Simulation summary

[DFT (PBEsol)] Rh2ZnIn2 (space group P4/mbm), (100) facet, 9.8 Å thin film: surface energy per unit area = 1.84 J/m2